First-principles data

| Formula | Space group | Functional | Result |
|---|---|---|---|
| Na2(H2SeO3)(SeO4)·H2O | #36 | r²SCAN | field gradient Vzz (Na) -0.55 ×10²¹ V/m²; field gradient's asymmetry (Na) 0.93; quadrupole coupling size (Na) 1.38 MHz; highest NQR line (Na) 0.783 MHz |
| NiIrO4 | Cmmm | r²SCAN+U | states at the Fermi level 0.26 per eV per atom |
| cobalt rhodium selenide (Co2RhSe6) | #12 | r²SCAN | mean interband ε2 from 800 to 2500 nm 18 |
| TlRuBrCl6 | #1 | r²SCAN+rVV10 | mean electron mass 8.60 electron masses |